First-principles data

r2SCAN+DMFT at 600 K with a fixed double counting predicts that hexagonal YCo3Ni2 in P6/mmm has a daylight transmittance of a metal's 10 nm film by DMFT of 24 %, a paramagnet's gap in DMFT's optics of 0.0 eV, a weight of the conductivity under 0.5 eV by DMFT, as a share of the bands' of 85 %, an absorption coefficient at 5000 nm by DMFT of 38.7 per μm, a reflectance at 5000 nm by DMFT of 89 % and a solar absorptance of a flat surface by DMFT of 35 %.